Calculations on Mg₂PbZnSe₄ [Pm, no. 6] with DD-r2SCANH yield a calculated band gap of 1.85 eV.